First-principles data

Task: estimate the r2SCAN+rVV10 result for a substitutional Pb impurity at the As site (Pb$_{As}$) in monoclinic As$_2$Se$_3$ (space group P2$_1$/c, #14) (on the 4e site with 3 Se neighbours at a mean 2.43 Å).
Answer: nearest-neighbour Pb–Se distance, charge state +1 2.83 Å, Pb displacement from the ideal lattice site, charge state +1 0.70 Å, nearest-neighbour Pb–Se distance, charge state -1 2.77 Å and Pb displacement from the ideal lattice site, charge state -1 0.42 Å